DFT results

| compound | case | theory | remark | defect level (0/-1) above E_V of a-Si3N4 [eV] |
|---|---|---|---|---|
| an N dangling bond (backed by two Si) near the interface of SiO2 on Si3N4 | 6.0 Å into the amorphous Si3N4 from interface 2 | TASK | one site in one model; the glass itself may hold the carrier; the same calculation in HSE06 missed its lab check | 0.79 |